DFT results

MACE-MPA-0 (machine-learned potential) predicts that rhombohedral C1 Mg1 Ti2 (R3m, #160) has a shear modulus (Hill average) of 43.40 GPa, a Young's modulus (Hill average) of 114.6 GPa, an elastic constant C11 of 196.7 GPa, an elastic constant C12 of 102.1 GPa, an elastic constant C13 of 58.89 GPa and an elastic constant C33 of 148.6 GPa.
DD-RSH-CAM predicts that trigonal Mg1 O6 Te1 Zr1 (P312, #149) has a calculated smallest direct gap of 5.979 eV.